Calculated properties

Compound	Symmetry	Case	Functional	Remark	Result	observed
Nb3Te4	P6_3/m	-	WC	-	density of states within about 0.4 eV of the Fermi level 0.450 states/eV per atom	-
AsRuO3	R3m	-1.6% biaxial strain in the (0001) plane	GGA-PBE	-	calculated band gap 0.0 eV	-
Ti4Ge3C	P-43m	-	DFT-LDA	without LO-TO splitting	top optical phonon 626 cm⁻¹	-
HfTi2VO8	Pmmm	+2% uniaxial strain along [001]	GGA-PBE	-	longest distance from O to its first shell of neighbours 2.114 Å; mean transverse strain -0.252 %	-
Mg3ZnSe4	Cmmm	-	revPBE	doubtful	hole mass (harmonic mean over directions) 0.591 m_e	-
SnSi4Ge5	R3m	-0.8% uniaxial strain along [0001]	GGA-PBEsol	-	lattice constant a 3.997 Å; lattice constant c 48.71 Å; density 4.393 g/cm³; mean distance to the nearest neighbour 2.406 Å; shortest distance from Sn to its first shell of neighbours 2.537 Å; longest distance from Sn to its first shell of neighbours 2.622 Å	-
Al2Ga2P3As	Pm	at 0.5 GPa	GGA-PBEsol	-	hole mass (harmonic mean over directions) 0.300 m_e	-
Ba2ZnMoO6	Fm-3m	-	GGA-PBEsol	-	calculated smallest direct gap 2.324 eV	-
In2GaAlAs4	Pm	+1.5% biaxial strain in the (100) plane	LAK	-	calculated smallest direct gap 0.613 eV	-
CaH2O2	-	sheet, +1.5% biaxial strain in its plane	GGA-PBEsol	without LO-TO splitting	top optical phonon 3775 cm⁻¹	-
cobalt monoselenide (CoSe)	P6_3/mmc	-2.4% uniaxial strain along [0001]	GGA-PBEsol	doubtful	mean Fermi velocity 3.372 10⁵ m/s	-
AuAg3	P63/mmc	-	PBE+D3(BJ)	-	volume 17 Å³ per atom	-
RhAuPb4	I422	-0.8% uniaxial strain along [110]	PET-OMAD-S (machine-learned potential)	-	volume 23 Å³ per atom	-
MgSbF5	P21/c	-	GGA-PBE	-	mean electron mass 0.92 electron masses	-
columbium (Nb)	-	-	MEAM (force field)	-	shear modulus (Hill average) 31.96 GPa; Young's modulus (Hill average) 90.32 GPa; elastic constant C11 243.1 GPa; elastic constant C12 138.2 GPa; elastic constant C44 22.66 GPa	shear modulus = 38.2 GPa (0 K), Young's modulus = 104 GPa (298 K, dynamic impact), C11 = 246.5 GPa (bcc, single crystal, 300 K, adiabatic), C12 = 139 GPa (bcc, single crystal), C44 = 29 GPa (bcc, single crystal, 300 K, adiabatic)
elemental bismuth (Bi)	P4/nmm	-	GGA-PBEsol	-	lattice constant a 4.543 Å; lattice constant c 3.224 Å; density 10.43 g/cm³; mean distance to the nearest neighbour 3.224 Å; shortest distance from Bi to its first shell of neighbours 3.224 Å; longest distance from Bi to its first shell of neighbours 3.224 Å	Bi (native bismuth, R-3m): density = 9.8 g/cm³
Ga4NP2Sb	P-4m2	-	r²SCAN	-	energy of formation -0.2 eV per atom	-
BiCuCoSn	P3m1	-	PET-OMat-S (machine-learned potential)	-	elastic constant C44 45.43 GPa; Poisson's ratio (Hill average) 0.312; longitudinal speed of sound in a polycrystal 3.623 km/s; transverse speed of sound in a polycrystal 1.894 km/s; elastic Debye temperature 235.6 K	-
Ge2STe	P4/mmm	-	GGA-PBE	-	energy of formation 0.0 eV per atom	-
manganese monophosphide (MnP)	Pnma	-	DFT-LDA	doubtful: a missing or small moment may come from starting with too little spin, or none	density of states within about 0.2 eV of the Fermi level 1.016 states/eV per atom	-
Li2TaNbO6	R-3	-	rSCAN	-	mean electron mass 0.64 electron masses	-
Hf9Zr	P-6m2	-	GGA-PBEsol	-	energy of formation 0.0 eV per atom	-
ScInAl2N4	I-4	+1% biaxial strain in the (001) plane	GGA-PBE	-	energy relative to the unstrained cell 1.281 meV/atom; mean in-plane stress, positive in tension 1.631 GPa	-
zinc-blende GeC	F-43m	-	PBE+D3(BJ)	-	static permittivity 11	-